Simulation summary

At the r²SCAN+U level, manganotapiolite (MnTa<sub>2</sub>O<sub>6</sub>) shows a calculated band gap of 2.3 eV.

At the r2SCAN level, Al3 Ir2 Ni1 Zr3 [#189] shows a real part ε<sub>1</sub> of the complex permittivity for 633 nm light of 4.0 and an Im(ε) at 633 nm of 23.

At the r2SCAN level, Al2 O6 Sb1 [#136] shows a d ln μ/d ln V of the magnetic moment μ of 0.47 and a hydrostatic bulk modulus of 218 GPa.

At the r²SCAN+rVV10 level, BaSr2Po3 [P-3m1] shows an E<sub>hull</sub> of 5 meV/atom, an atomisation energy per atom of 4.03 eV per atom, a crystallographic density D<sub>x</sub> of 6.27 g/cc and a heat of formation with spin-orbit effects included of -1.686 eV per atom.

According to r2SCAN, TmCoSn [Pnma] has a formation energy from the elements of -0.5 eV per atom.

According to r2SCAN, 121Sb Mössbauer spectroscopy of Ho1 Ni1 Sb2 [#129] has an average Mössbauer isomer shift (IS) referenced to InSb of 0.17 mm/s.

According to r²SCAN + spin-orbit coupling, C<sub>12</sub>H<sub>12</sub>CdO<sub>6</sub> [#15] has a SOC-induced valence-band spin splitting of 0.00 meV, a spin-splitting coefficient α<sub>VB</sub> of 0.00 eV Å, a spin-splitting energy ΔE (CB) of 0.00 meV and a conduction band spin splitting parameter α<sub>c</sub> of 0.00 eV Å.

At the r2SCAN level, Ti3 W1 [#63] shows a DOS at E<sub>F</sub> with SOC of 1.41 per eV per atom and a binding energy per atom relative to free atoms (SOC included) of 5.30 eV per atom.